Relaxed structures from a DFT study of Al(CH3)2 adsorbed on Al-terminated RuAl(100) precovered with 1.9 dmbd per nm²

They can include metastable forms and reference structures, such as a clean host or a free molecule. Learned potentials proposed many of the starting structures, and made any amorphous part.

A slab (Al73C20H36Ru54), relaxed in rev-vdW-DF2 with the first 72 atoms held:
183
Lattice="12.6974 0 0 0 12.6974 0 0 0 25" pbc="T T F"
Al 0 0 6
Al 4.233 0 6
Al 8.465 0 6
Al 2.116 2.116 6
Al 6.349 2.116 6
Al 10.581 2.116 6
Al 0 4.233 6
Al 4.233 4.233 6
Al 8.465 4.233 6
Al 2.116 6.349 6
Al 6.349 6.349 6
Al 10.581 6.349 6
Al 0 8.465 6
Al 4.233 8.465 6
Al 8.465 8.465 6
Al 2.116 10.581 6
Al 6.349 10.581 6
Al 10.581 10.581 6
Ru 2.116 0 7.496
Ru 6.349 0 7.496
Ru 10.581 0 7.496
Ru 0 2.116 7.496
Ru 4.233 2.116 7.496
Ru 8.465 2.116 7.496
Ru 2.116 4.233 7.496
Ru 6.349 4.233 7.496
Ru 10.581 4.233 7.496
Ru 0 6.349 7.496
Ru 4.233 6.349 7.496
Ru 8.465 6.349 7.496
Ru 2.116 8.465 7.496
Ru 6.349 8.465 7.496
Ru 10.581 8.465 7.496
Ru 0 10.581 7.496
Ru 4.233 10.581 7.496
Ru 8.465 10.581 7.496
Al 0 0 8.993
Al 4.233 0 8.993
Al 8.465 0 8.993
Al 2.116 2.116 8.993
Al 6.349 2.116 8.993
Al 10.581 2.116 8.993
Al 0 4.233 8.993
Al 4.233 4.233 8.993
Al 8.465 4.233 8.993
Al 2.116 6.349 8.993
Al 6.349 6.349 8.993
Al 10.581 6.349 8.993
Al 0 8.465 8.993
Al 4.233 8.465 8.993
Al 8.465 8.465 8.993
Al 2.116 10.581 8.993
Al 6.349 10.581 8.993
Al 10.581 10.581 8.993
Ru 2.116 0 10.489
Ru 6.349 0 10.489
Ru 10.581 0 10.489
Ru 0 2.116 10.489
Ru 4.233 2.116 10.489
Ru 8.465 2.116 10.489
Ru 2.116 4.233 10.489
Ru 6.349 4.233 10.489
Ru 10.581 4.233 10.489
Ru 0 6.349 10.489
Ru 4.233 6.349 10.489
Ru 8.465 6.349 10.489
Ru 2.116 8.465 10.489
Ru 6.349 8.465 10.489
Ru 10.581 8.465 10.489
Ru 0 10.581 10.489
Ru 4.233 10.581 10.489
Ru 8.465 10.581 10.489
Al 6.35 2.109 11.948
Al 4.222 4.221 11.94
Al 8.479 4.237 11.945
Al 6.347 6.356 11.947
Al 0.013 0.003 11.954
Al 8.471 0.001 11.972
Al 2.101 2.139 11.965
Al 10.586 2.121 11.967
Al 12.696 4.25 11.988
Al 2.078 6.344 12
Al 10.604 6.358 12.003
Al 12.689 8.448 12.01
Al 4.226 8.476 11.965
Al 8.472 8.463 11.961
Al 2.105 10.564 11.951
Al 6.348 10.576 11.958
Al 10.578 10.58 11.969
Al 4.257 12.684 11.965
Ru 2.144 0.014 13.442
Ru 10.634 0.017 13.503
Ru 4.221 2.08 13.492
Ru 8.487 2.107 13.485
Ru 12.676 2.059 13.536
Ru 2.111 4.237 13.527
Ru 10.584 4.202 13.524
Ru 6.357 4.256 13.478
Ru 8.403 6.349 13.523
Ru 4.242 6.352 13.46
Ru 2.107 8.446 13.515
Ru 6.333 8.428 13.53
Ru 4.238 10.581 13.52
Ru 8.482 10.596 13.486
Ru 12.644 10.645 13.534
Ru 6.344 12.695 13.54
Ru 10.591 8.513 13.558
Ru 0.032 6.373 13.921
Al 6.355 2.138 14.709
Al 4.242 4.205 14.686
Al 8.461 4.209 14.748
Al 2.105 10.593 14.681
Al 6.367 10.56 14.731
Al 8.493 0.011 14.837
Al 12.696 4.103 14.785
Al 10.454 6.346 14.759
Al 8.458 8.489 14.753
Al 2.126 2.087 14.856
Al 4.218 8.453 14.853
Al 0.001 8.66 14.918
Al 0.128 0.01 15.029
Al 10.549 2.052 15.018
Al 6.261 6.323 14.994
Al 2.323 6.356 14.968
Al 10.523 10.696 15.029
Al 4.215 12.686 14.978
Al 0.187 6.597 16.471
C 0.836 0.136 16.992
C 3.88 0.115 17.02
C 10.242 1.636 17.039
C 5.717 6.243 17.027
H 12.663 9.601 16.999
C 10.219 11.24 17.022
H 5.113 5.327 17.123
C 2.626 6.582 17.095
H 1.407 11.899 17.145
C 9.036 0.809 17.241
C 1.687 1.344 17.241
H 12.664 2.64 17.237
C 12.474 8.531 17.206
H 2.198 9.313 17.219
H 7.8 10.355 17.221
C 9.022 12.113 17.208
C 3.076 1.31 17.307
H 4.857 2.534 17.301
H 7.845 2.611 17.328
H 3.091 5.593 17.251
C 3.64 7.696 17.282
H 3.366 11.875 17.282
H 6.86 1.125 17.388
H 11.147 1.117 17.373
C 5.013 7.478 17.368
H 11.402 8.457 17.444
H 11.144 11.73 17.354
H 6.843 11.84 17.446
H 4.845 0.151 17.549
H 10.153 2.589 17.585
H 6.642 6.126 17.614
H 6.96 8.367 17.587
H 5.655 9.571 17.566
H 10.091 10.322 17.622
H 0.023 0.125 17.736
C 7.816 1.573 17.7
H 1.451 3.482 17.728
H 3.381 3.463 17.652
H 11.761 4.545 17.719
C 7.803 11.356 17.676
C 0.916 2.525 17.781
C 3.873 2.493 17.798
C 3.044 8.971 17.835
H 1.917 6.667 17.944
C 5.923 8.559 17.897
H 3.756 9.8 17.903
C 12.051 5.577 17.961
H 0.337 8.351 18.14
H 11.122 6.107 18.239
H 7.805 1.627 18.804
H 0.648 2.35 18.84
H 7.849 11.208 18.772
H 4.066 2.381 18.881
H 12.68 5.541 18.867
H 2.643 8.793 18.852
H 5.901 8.558 19.002

A slab (Al73C20H36Ru54), relaxed in rev-vdW-DF2 with the first 72 atoms held:
183
Lattice="12.6974 0 0 0 12.6974 0 0 0 25" pbc="T T F"
Al 0 0 6
Al 4.233 0 6
Al 8.465 0 6
Al 2.116 2.116 6
Al 6.349 2.116 6
Al 10.581 2.116 6
Al 0 4.233 6
Al 4.233 4.233 6
Al 8.465 4.233 6
Al 2.116 6.349 6
Al 6.349 6.349 6
Al 10.581 6.349 6
Al 0 8.465 6
Al 4.233 8.465 6
Al 8.465 8.465 6
Al 2.116 10.581 6
Al 6.349 10.581 6
Al 10.581 10.581 6
Ru 2.116 0 7.496
Ru 6.349 0 7.496
Ru 10.581 0 7.496
Ru 0 2.116 7.496
Ru 4.233 2.116 7.496
Ru 8.465 2.116 7.496
Ru 2.116 4.233 7.496
Ru 6.349 4.233 7.496
Ru 10.581 4.233 7.496
Ru 0 6.349 7.496
Ru 4.233 6.349 7.496
Ru 8.465 6.349 7.496
Ru 2.116 8.465 7.496
Ru 6.349 8.465 7.496
Ru 10.581 8.465 7.496
Ru 0 10.581 7.496
Ru 4.233 10.581 7.496
Ru 8.465 10.581 7.496
Al 0 0 8.993
Al 4.233 0 8.993
Al 8.465 0 8.993
Al 2.116 2.116 8.993
Al 6.349 2.116 8.993
Al 10.581 2.116 8.993
Al 0 4.233 8.993
Al 4.233 4.233 8.993
Al 8.465 4.233 8.993
Al 2.116 6.349 8.993
Al 6.349 6.349 8.993
Al 10.581 6.349 8.993
Al 0 8.465 8.993
Al 4.233 8.465 8.993
Al 8.465 8.465 8.993
Al 2.116 10.581 8.993
Al 6.349 10.581 8.993
Al 10.581 10.581 8.993
Ru 2.116 0 10.489
Ru 6.349 0 10.489
Ru 10.581 0 10.489
Ru 0 2.116 10.489
Ru 4.233 2.116 10.489
Ru 8.465 2.116 10.489
Ru 2.116 4.233 10.489
Ru 6.349 4.233 10.489
Ru 10.581 4.233 10.489
Ru 0 6.349 10.489
Ru 4.233 6.349 10.489
Ru 8.465 6.349 10.489
Ru 2.116 8.465 10.489
Ru 6.349 8.465 10.489
Ru 10.581 8.465 10.489
Ru 0 10.581 10.489
Ru 4.233 10.581 10.489
Ru 8.465 10.581 10.489
Al 8.465 4.235 11.926
Al 6.344 6.359 11.945
Al 10.588 6.361 11.947
Al 2.118 10.594 11.921
Al 4.233 0.02 11.984
Al 12.694 0.019 11.979
Al 2.116 2.148 12.022
Al 6.328 2.098 11.979
Al 10.599 2.102 11.975
Al 0.031 4.214 11.995
Al 4.202 4.213 11.995
Al 2.116 6.317 11.963
Al 4.243 8.457 11.957
Al 8.468 8.47 11.964
Al 12.69 8.454 11.958
Al 6.372 10.595 11.976
Al 10.556 10.592 11.976
Al 8.461 12.682 11.968
Ru 4.25 10.577 13.441
Ru 12.68 10.576 13.434
Ru 2.109 0.002 13.506
Ru 8.466 2.128 13.463
Ru 6.391 4.212 13.458
Ru 10.54 4.216 13.459
Ru 8.467 6.334 13.497
Ru 0.006 6.378 13.51
Ru 4.231 6.378 13.505
Ru 2.123 8.485 13.459
Ru 6.324 8.479 13.528
Ru 10.613 8.48 13.539
Ru 8.466 10.57 13.546
Ru 6.318 0.021 13.564
Ru 10.604 0.024 13.551
Ru 4.259 2.066 13.601
Ru 12.662 2.065 13.594
Ru 2.116 4.221 13.848
Al 8.464 0.015 14.721
Al 6.347 6.342 14.724
Al 10.586 6.344 14.729
Al 8.466 8.445 14.743
Al 2.114 10.589 14.655
Al 4.394 4.235 14.763
Al 12.539 4.231 14.762
Al 2.121 6.486 14.759
Al 2.105 1.954 14.915
Al 8.465 4.218 14.853
Al 6.315 10.589 14.877
Al 10.618 10.593 14.882
Al 6.425 2.139 15.024
Al 10.502 2.146 15.031
Al 0.045 8.531 14.965
Al 4.211 8.528 14.978
Al 4.223 12.592 15.029
Al 12.683 12.589 15.028
Al 2.123 4.099 16.38
H 2.041 1.172 16.986
C 6.962 2.459 17.02
C 10.013 2.525 17.031
C 4.246 8.931 16.993
C 0.126 8.989 16.994
C 4.229 12.013 17.034
C 12.501 12.045 17.019
H 1.03 9.604 17.127
C 7.759 3.689 17.228
C 9.155 3.724 17.222
H 3.284 9.416 17.235
H 3.27 11.48 17.172
H 9.793 12.5 17.25
H 7.529 1.562 17.3
C 2.07 2.239 17.279
H 5.933 4.845 17.322
H 10.905 4.994 17.284
H 6.716 8.065 17.315
C 11.582 9.68 17.338
C 5.408 9.778 17.343
C 11.399 11.059 17.281
H 0.783 11.646 17.343
H 9.506 1.626 17.408
C 5.396 11.166 17.39
H 7.413 12.038 17.365
H 7.397 5.854 17.453
H 9.379 5.901 17.471
H 4.292 7.975 17.543
H 9.496 8.996 17.472
H 12.312 0.261 17.611
H 6.038 2.495 17.623
H 10.956 2.643 17.594
H 2.214 6.435 17.621
H 10.723 7.723 17.587
H 0.244 8.05 17.558
H 4.206 0.214 17.671
C 6.963 4.878 17.716
C 9.886 4.955 17.706
H 7.535 9.559 17.822
H 2.956 2.312 17.935
H 1.165 2.362 17.902
C 2.173 5.37 17.906
C 10.499 8.764 17.858
C 6.59 9.006 17.876
C 10.15 11.665 17.871
H 9.325 10.956 17.987
C 6.553 11.896 18.042
H 6.234 0.198 18.36
H 1.281 5.241 18.544
H 3.058 5.174 18.537
H 6.886 4.845 18.819
H 10 4.908 18.806
H 6.417 8.729 18.933
H 6.925 11.367 18.931
H 10.375 12.092 18.866
H 10.448 8.817 18.961

A slab (Al73C20H36Ru54), relaxed in rev-vdW-DF2 with the first 72 atoms held:
183
Lattice="12.6974 0 0 0 12.6974 0 0 0 25" pbc="T T F"
Al 0 0 6
Al 4.233 0 6
Al 8.465 0 6
Al 2.116 2.116 6
Al 6.349 2.116 6
Al 10.581 2.116 6
Al 0 4.233 6
Al 4.233 4.233 6
Al 8.465 4.233 6
Al 2.116 6.349 6
Al 6.349 6.349 6
Al 10.581 6.349 6
Al 0 8.465 6
Al 4.233 8.465 6
Al 8.465 8.465 6
Al 2.116 10.581 6
Al 6.349 10.581 6
Al 10.581 10.581 6
Ru 2.116 0 7.496
Ru 6.349 0 7.496
Ru 10.581 0 7.496
Ru 0 2.116 7.496
Ru 4.233 2.116 7.496
Ru 8.465 2.116 7.496
Ru 2.116 4.233 7.496
Ru 6.349 4.233 7.496
Ru 10.581 4.233 7.496
Ru 0 6.349 7.496
Ru 4.233 6.349 7.496
Ru 8.465 6.349 7.496
Ru 2.116 8.465 7.496
Ru 6.349 8.465 7.496
Ru 10.581 8.465 7.496
Ru 0 10.581 7.496
Ru 4.233 10.581 7.496
Ru 8.465 10.581 7.496
Al 0 0 8.993
Al 4.233 0 8.993
Al 8.465 0 8.993
Al 2.116 2.116 8.993
Al 6.349 2.116 8.993
Al 10.581 2.116 8.993
Al 0 4.233 8.993
Al 4.233 4.233 8.993
Al 8.465 4.233 8.993
Al 2.116 6.349 8.993
Al 6.349 6.349 8.993
Al 10.581 6.349 8.993
Al 0 8.465 8.993
Al 4.233 8.465 8.993
Al 8.465 8.465 8.993
Al 2.116 10.581 8.993
Al 6.349 10.581 8.993
Al 10.581 10.581 8.993
Ru 2.116 0 10.489
Ru 6.349 0 10.489
Ru 10.581 0 10.489
Ru 0 2.116 10.489
Ru 4.233 2.116 10.489
Ru 8.465 2.116 10.489
Ru 2.116 4.233 10.489
Ru 6.349 4.233 10.489
Ru 10.581 4.233 10.489
Ru 0 6.349 10.489
Ru 4.233 6.349 10.489
Ru 8.465 6.349 10.489
Ru 2.116 8.465 10.489
Ru 6.349 8.465 10.489
Ru 10.581 8.465 10.489
Ru 0 10.581 10.489
Ru 4.233 10.581 10.489
Ru 8.465 10.581 10.489
Al 8.447 0.014 11.943
Al 12.679 4.23 11.942
Al 2.125 6.354 11.95
Al 6.352 10.584 11.943
Al 0.015 12.694 11.948
Al 4.237 0.005 11.976
Al 2.121 2.108 11.973
Al 6.344 2.117 11.96
Al 10.588 2.127 11.972
Al 4.247 4.229 11.969
Al 8.47 4.258 11.99
Al 6.362 6.349 11.975
Al 10.556 6.35 12.022
Al 8.468 8.436 11.989
Al 4.227 8.463 11.962
Al 12.69 8.468 11.958
Al 2.102 10.581 11.979
Al 10.594 10.562 11.968
Ru 2.134 4.231 13.44
Ru 2.15 0.029 13.52
Ru 6.331 0.003 13.533
Ru 10.574 0.001 13.462
Ru 0.002 2.111 13.504
Ru 4.213 2.088 13.543
Ru 8.491 2.085 13.5
Ru 6.34 4.242 13.504
Ru 10.575 4.207 13.548
Ru 0.053 6.348 13.491
Ru 4.181 6.377 13.53
Ru 2.142 8.433 13.517
Ru 6.309 8.463 13.501
Ru 4.22 10.579 13.466
Ru 8.497 10.637 13.462
Ru 12.677 10.579 13.515
Ru 10.582 8.478 13.57
Ru 8.482 6.355 13.946
Al 0.015 0.001 14.7
Al 6.343 2.115 14.739
Al 0.035 4.209 14.7
Al 0.039 8.472 14.744
Al 6.346 10.584 14.706
Al 8.449 4.079 14.825
Al 4.198 4.223 14.843
Al 6.199 6.357 14.782
Al 8.423 8.661 14.765
Al 2.114 10.584 14.828
Al 8.479 0.004 14.869
Al 10.804 6.32 14.907
Al 10.601 2.038 15.008
Al 2.127 2.177 14.997
Al 2.134 6.274 15.012
Al 4.179 8.546 15.021
Al 10.58 10.653 15.007
Al 4.199 12.621 15.022
Al 8.746 6.48 16.426
H 11.746 6.023 16.908
C 10.458 1.519 17.022
C 2.331 2.687 17.008
C 2.316 5.729 17.015
C 3.891 9.046 17.024
C 10.39 11.142 17.014
C 3.942 12.08 17.024
H 1.279 0.197 17.058
H 4.904 1.863 17.096
H 4.854 6.6 17.122
H 1.357 8.195 17.087
C 10.707 6.266 17.195
C 2.685 9.89 17.233
C 9.248 0.703 17.289
H 11.394 0.986 17.257
H 1.396 3.208 17.275
C 3.533 3.518 17.257
C 3.529 4.906 17.253
H 1.391 5.179 17.262
H 4.815 9.564 17.334
H 7.93 10.264 17.311
C 2.714 11.279 17.256
H 4.852 11.507 17.27
H 11.33 11.647 17.288
C 9.208 12.007 17.273
H 8.063 2.507 17.357
H 7.098 1.039 17.645
H 2.394 1.778 17.617
H 10.434 2.445 17.622
H 3.792 8.142 17.638
H 0.51 9.68 17.561
H 10.314 10.212 17.604
H 7.043 11.771 17.645
H 3.917 0.268 17.671
C 4.739 2.747 17.731
H 5.671 3.321 17.749
H 5.674 5.136 17.693
C 4.728 5.688 17.725
H 2.358 6.616 17.662
C 1.452 9.127 17.666
C 1.528 12.07 17.75
C 8.079 1.502 17.815
H 10.782 7.187 17.798
C 8.002 11.255 17.79
H 10.429 5.432 17.868
H 6.854 7.518 17.927
H 0.624 11.478 17.911
C 7.847 7.074 18.093
H 8.476 7.837 18.582
H 1.551 8.825 18.726
H 1.788 12.547 18.712
H 4.556 2.37 18.755
H 4.572 6.023 18.768
H 7.73 6.245 18.811
H 8.193 1.648 18.905
H 8.117 11.073 18.875
